We ran SevenNet-l3i5 (machine-learned potential) on NiAl6 in R-3m (-3.6% biaxial strain in the (0001) plane) and found that its cell volume per atom is 15 Å3/atom.